Calculated properties

MACE-MPA-0 (machine-learned potential) gives the (1 0 0) surface plane of Pd2PuSi2 (I4/mmm) (t_film = 4.0 Å) (remark: not the ground state) a surface energy of 1.31 J m⁻².
PBEsol+SOC gives HfO (P-62m) an electronic density of states near the Fermi level (within about 0.4 eV) of 0.062 states/eV per atom.